First-principles data

gas-phase reaction BCl3(CO) → BCl3 + CO by ωB97M-V//PBE0-D3(BJ) (remark: this method missed its lab check) -> bond-breaking enthalpy at 298 K -20.3 kJ mol⁻¹, Gibbs free energy of reaction at 298 K and 1 bar -63 kJ mol⁻¹, Gibbs free energy of reaction at 500 K and 1 bar -92 kJ mol⁻¹, Gibbs free energy of reaction at 700 K and 1 bar -121 kJ mol⁻¹
phosphosilicate glass (P/Si molar ratio 0.125, simulated as Si32P4O74), reaction P-O + HF → P-F + H-O of one molecule with one P-O bond, at one 1.58 Å bond picked for a low transition state, with the attacked P bonded to 4 O, and the leaving O to 1 P and 1 Si at an angle of 137° to the bond, before the molecule comes by r2SCAN+rVV10 (remark: the glass is a bond-switching model) -> partial charge of the attacked phosphorus from Bader analysis 3.76 e, Bader charge on the leaving O atom -1.59 e
*NHN → *N2 + *H over Mo(321) by harmonic transition-state theory on r2SCAN+rVV10//rev-vdW-DF2 (remark: the same calculation in rev-vdW-DF2 missed its lab check on barriers) -> log₁₀ of the forward rate constant kf (s⁻¹) at 200 °C 7.8, log₁₀ of the forward rate constant kf (s⁻¹) at 300 °C 8.7, log₁₀ of the forward rate constant kf (s⁻¹) at 400 °C 9.3, log10 of the reverse rate coefficient in s⁻¹ per surface site at 300 °C, for unit coverages of the reacting species -1.5
reaction AlH2(acac)* → AlH(acac)* + H* on Cu(111), acac: acetylacetonate by optB88-vdW//rev-vdW-DF2 (remark: this method puts whole depositions too far uphill) -> ΔEr (each adsorbed species calculated separately) -0.28 eV
clean (-111) facet of monoclinic ZrO2, reaction Hf(NEtMe)4 → Hf(NEtMe)3* + NEtMe* (dissociative adsorption), slab model with a 1.33 nm² lateral cell by r2SCAN+rVV10 -> interatomic distance of the newly created Hf-O bond in the reaction product 2.05 angstrom, interatomic distance of the newly created N-Zr bond in the reaction product 2.55 angstrom
monoclinic HfO2 (space group P21/c), substitutional Ag on the Hf site (Ag(Hf)), charge -3, atom: Hf with 7 O at 1.93 to 2.33 Å, 3.9 Å from the defect by r2SCAN ΔSCF (remark: such values missed their lab check, which had only other elements; the frozen core may make Hf's shifts 10 to 20% too large) -> binding-energy shift of the Hf 4f photoemission peak from its position in the defect-free material -0.92 eV, initial-state Hf 4f binding-energy shift with respect to the pristine crystal -0.85 eV, screening contribution to the Hf 4f binding-energy shift with respect to the pristine crystal -0.07 eV
(101) surface of α-cristobalite SiO2 with a single-silanol density of 4.9 nm⁻², Al atom (bonded to F and 2 C, and to O of the surface) of intact adsorbed AlMe2F, at a coverage of 0.61/nm² by PBEsol ΔSCF on r2SCAN+rVV10 geometries (remark: not checked against measurements) -> core-level Al 2p3/2 binding-energy shift (relative to Al bonded to F and 2 C in gaseous AlMe2F) -1.21 eV
Ru self-diffusion along the coincidence interface of Ru(0001) with N-terminated wurtzite AlN(000-1), commensurate 4:3 interface supercell, rotated 30°, AlN strained 0.5%/0.5% by PBEsol (remark: the same calculation in r2SCAN missed its lab check; an idealized interface) -> activation energy for diffusion along [2-1-10] (including any defect formation energy) 3.17 eV, activation energy for diffusion along [01-10] (including any defect formation energy) 3.17 eV, activation energy in the easiest direction minus the bulk value -2.40 eV
substitutional C at the O site in an amorphous SiO2 stack between Ru(0001) electrodes with 1.1 extra O/nm², mixed Ru/Si site (1 Ru, 1 Si), 1.1 Å from the electrode's outermost plane at interface 1, 10.5×10¹³ cm⁻² by HSE06 (remark: one site in one model; the defect moves or rebonds away from this site; run without spin; not checked against measurements) -> defect formation energy at the Fermi energy of the electrode relative to graphite and O2 molecules 3.18 eV
cubic SrTiO3 (space group Pm-3m), interstitial Co by DD-RSH-CAM (remark: a lower state may be missing; less sure for a partly filled d or f shell; this method missed its lab check) -> (+3/+2) charge transition level above the VBM 1.65 eV, (+3/+2) charge transition level below the CBM 2.62 eV, (+2/+1) charge transition level above the VBM 3.99 eV, (+2/+1) charge transition level below the CBM 0.28 eV
gaseous WH2, name: tungsten dihydride by B2GP-PLYP-D3(BJ)//ωB97X-D3(BJ) (remark: not checked against measurements) -> IE_v 8.25 eV, adiabatic ionization energy (rearranged cation) 8.26 eV, vertical electron affinity 0.58 eV, adiabatic electron affinity 0.64 eV, VDE (anion) 1.67 eV
bcc Nb/fcc Cu heterointerface with Nb(110) ∥ Cu(111) as the contact planes, listed bottom to top, common cell with 10:14 surface unit cells, peak strain 1.6%, successive crystals' close-packed directions rotated 9° by PBEsol + Landauer transport (remark: the same calculation in r2SCAN missed its lab check; an idealized interface) -> ASR (area-specific resistance) 0.687 fΩ m², mean electron reflection probability for incidence from the lower Nb 62.1 %, mean probability of electron backscattering into the upper Cu for incidence from that side 36.0 %, area-normalized Landauer conductance 0.7138 ×10¹⁵ S/m²
clean (0001) surface of cobalt, Ga atom (in C4H10Ga; bonded to 2 C, and to 3 Co of the surface) of reacted GaEt3 (split into C4H10Ga (on Co) and C2H5 (on Co)), at a coverage of 1.19/nm² by r2SCAN ΔSCF on r2SCAN+rVV10 geometries (remark: its lab check passed, but had no case like this; its calibration, in a metal, may not carry over; other products may be lower) -> Ga 2p3/2 core-level binding energy (CLBE, Fermi-level reference, aligned to one measured peak) 1116.02 eV
beta-Si3N4 (space group P63/m), interstitial Rh, net spin 1 μB at charge 0 and 0 μB at charge -1 by DD-r2SCAN + one-dimensional multiphonon theory with HSE06 coupling (remark: the carrier changes its orbital on the way; such values missed their lab check badly, and real capture can be far faster) -> direct multiphonon electron capture cross-section at 300 K, charge state 0 4.6e-19 cm²
polar orthorhombic (Pca21) ZrO2 with Ce on 18.8% of the cation sites, stress-free, one quasi-random Zr26Ce6O64 cell, single domain, axis 1 the long one and 3 along the polarization as counted from fluorite by HSE06 (remark: not checked against measurements) -> piezoelectric coefficient d33 -1.2 pm/V, piezoelectric coefficient d31 -3.3 pm/V, piezoelectric coefficient d32 -2.4 pm/V, piezoelectric coefficient d15 -3.2 pm/V, piezoelectric coefficient d24 8.9 pm/V, film piezoelectric modulus d33,f under substrate clamping, along c -2.96 pm/V
gas-phase dissociation AlMe2(NH3) → AlMe2 + NH3 by PBE0-D3(BJ)//ωB97X-D3(BJ) (remark: not checked against measurements) -> bond dissociation energy at 0 K 0.86 eV
gaseous TaO(OH)2, name: dihydroxooxotantalum by binary-encounter-Bethe (BEB) theory on Hartree-Fock orbitals with an ωB97M-V threshold (remark: not checked against measurements; Hartree-Fock's electronic state may differ from DFT's) -> kiz (Maxwellian, Te = 2 eV) 2.4e-16 m³/s, kiz (Maxwellian, Te = 3 eV) 1.7e-15 m³/s, kiz (Maxwellian, Te = 5 eV) 1e-14 m³/s, kiz (Maxwellian, Te = 10 eV) 5.5e-14 m³/s
gas-phase reaction Pb(OMe)2 → Pb(OMe) + OMe by CCSD(T)//PBE0-D3(BJ) (remark: not checked against measurements) -> bond-breaking enthalpy at 298 K 276.0 kJ mol⁻¹
Cl* + H2O* → OH* + HCl* on Si-terminated NiSi2(111) by harmonic transition-state theory on RPBE//rev-vdW-DF2 -> log10 of the reverse rate coefficient in s⁻¹ per surface site at 300 °C, for unit coverages of the reacting species 9.9
gaseous La(tBu)3 by PBE0-D3(BJ) -> La-C bond length (central atom to ligand) 2.463 angstrom, IAO charge on the central La 0.97 e, central-atom La charge from Bader charge analysis 1.76 e
hexagonal Si2Ta (space group P6222), substitutional Si on the Ta site at a stacking fault on the (0001) plane, displacement vector 1/6[2-1-10] by RPBE on r2SCAN geometries (remark: not checked against measurements; a lower structure may be missing) -> E_seg at the site nearest the fault plane, negative for binding -0.041 eV
initially clean anatase TiO2(101) after substitution of 3.4 O atoms per nm², each by 2 F, periodic surface cell, 1.16 nm² in area by r2SCAN+rVV10 -> Q_Bader (mean, before modification) of surface Ti that ends up bonded to 1 added F 2.33 e, final-state mean Bader charge of surface titanium bonded to 1 added F 2.38 e, mean interatomic distance, prior to modification, along the Ti–O back bonds that stay intact, for surface Ti binding 1 added F 1.999 angstrom, average backbond length to O after the modification for surface Ti bound to 1 of the added F (intact backbonds only) 1.936 angstrom
hydroxylated α-Al2O3(0001), with 15.3 bridging OH per nm², band of the bend of CH bonded to two C (mixed with the bend of CH bonded to two C and Hf; the 7th highest in wavenumber of 7 such; 2 modes per cell) at the reacting site after the step O-H* + Hf(MeCp)2Me(OMe) → O-Hf(MeCp)2(OMe)* + CH4, 1.4 nm² cell by r2SCAN+rVV10 (remark: the product may have lower forms) -> contrib. of named motion to band 26 %
clean RuAl(110), C atom (bonded to O and Co, and to 2 Ru and Al of the surface; one of 2 alike) of intact adsorbed Co(CO)3(NO), at a coverage of 1.00/nm² by RPBE ΔSCF on r2SCAN+rVV10 geometries (remark: not checked against measurements; at best metastable, as a reacted form is lower) -> C 1s core-electron binding energy shift (ΔCEBE) from the C with bonded neighbours O and Co in Co(CO)3(NO) vapour, once the pre-adsorption work function is added to the surface value -3.62 eV
H/Si(001)-(2×1), H-covered everywhere but the reaction site, reaction B2H6(g) → BH3* + BH3(g) (dissociative adsorption; one BH3 stays on the C atom) at the two atoms of one dimer (bare Si and bare C), slab model with a 2.36 nm² lateral cell by rev-vdW-DF2//r2SCAN+rVV10 (remark: r2SCAN+rVV10 missed its lab check on barriers; the saddle covers only part of the step) -> activation barrier from the adsorbed state 0.15 eV, transition-state energy relative to the separated reactants -0.09 eV, overall barrier height, largest energy difference between any state and a later, higher one, counting desorption 0.56 eV
amorphous In-Ga oxide (In:Ga = 2:1), Ga atom (bonded to 4 O; 3.62 Å from the defect) at an O vacancy (charge 0; the missing O was bonded to 1 In and 2 Ga; nearest metals In at 1.7 Å, Ga at 1.8 Å, Ga at 2.5 Å, Ga at 3.3 Å and In at 3.4 Å) by r2SCAN (remark: such values missed their lab check; a learned potential made the glass; includes a lasting rearrangement of the glass) -> nuclear quadrupole coupling constant C_Q of ⁷¹Ga 18.4 MHz, EFG asymmetry parameter η 0.32
Pt3Ge (space group I4/mcm), r2SCAN structure by PBEsol (remark: the lattice has imaginary phonons at 295 K in one or more functionals) -> resistivity–mean free path product for transport along a, constant-λ approximation 51.8 ×10⁻¹⁶ Ω m², c-axis ρ₀λ figure of merit in the constant-mean-free-path approximation 60.4 ×10⁻¹⁶ Ω m², resistivity × mean free path (constant MFP, based on direction-averaged conductivity) 54.4 ×10⁻¹⁶ Ω m²
cubic AlAs4In3 (space group P-43m), interstitial P atom (P(i)), ordered alloy by HSE06 -> d_min(P–As), q = +1 2.33 angstrom, d_min(P–As), q = 0 2.28 angstrom
non-crystalline In–Ga–Zn oxide with [In]:[Ga]:[Zn] = 2:1:1, In atom (neighbours O at 2.05, 2.13, 2.26, 2.28 and 2.40 Å; H at 1.83 Å; nearest metal Ga at 3.05 Å; 1.83 Å from the defect) at an O vacancy holding one H (charge +1; as H on metal; the missing O was bonded to 3 In and 1 Zn; nearest metals In at 1.9 Å, In at 2.2 Å, In at 2.3 Å, Ga at 3.5 Å and Zn at 3.5 Å) by LAK ΔSCF on r2SCAN geometries (remark: not checked against measurements; a learned potential made the glass; includes a lasting rearrangement of the glass; without the cell's charged background, about 0.2 eV higher per unit of positive charge) -> In 3d binding energy relative to the average for indium in the defect-free film 0.19 eV
the gas-phase reaction GeMe3(tBu) → GeMe3 + tBu by r2SCAN-D4//PBE0-D3(BJ) -> bond-breaking enthalpy at 298 K 266.3 kJ mol⁻¹
amorphous In-Ga-Zn oxide (In:Ga:Zn = 2:1:2), In atom (neighbours O at 2.03, 2.03, 2.15 and 2.24 Å; nearest metal Zn at 3.01 Å; 2.07 Å from the defect) at an O vacancy (charge +1; the missing O was bonded to 1 In, 1 Ga and 1 Zn; nearest metals Ga at 1.7 Å, Zn at 2.0 Å, In at 2.1 Å, In at 3.3 Å and Zn at 3.4 Å) by r2SCAN (remark: a learned potential made the glass; the structure isn't a minimum in HSE06; this form is never the stable one in HSE06) -> s-projected atomic spin population (PAW sphere) 0.006 electrons, spin-up minus spin-down p occupancy of the atom's PAW sphere 0.018 electrons, nd↑ − nd↓ in the atom's PAW sphere 0.011 electrons
rhombohedral GaInO4Zn (space group R3m), substitutional La on the Ga site (La(Ga)), ordered structural model, uncharged defects at 1 × 10²⁶ m⁻³, orientation-averaged by HSE06 (partly with r2SCAN force constants) + T-matrix and Boltzmann transport (remark: the same calculation in r2SCAN missed its lab check; the real, disordered material conducts heat much less well) -> lattice thermal conductivity κL at 200 K 30.4 W m⁻¹ K⁻¹, lattice thermal conductivity κL at 400 K 14.2 W m⁻¹ K⁻¹, lattice thermal conductivity κL at 600 K 9.40 W m⁻¹ K⁻¹